| Compound | Space group | System | Method | Formation enthalpy [eV] |
|---|---|---|---|---|
| Si$_2$Se | No. 59 | neutral selenium monovacancy (VSe), Se-rich conditions | r2SCAN | 2.29 |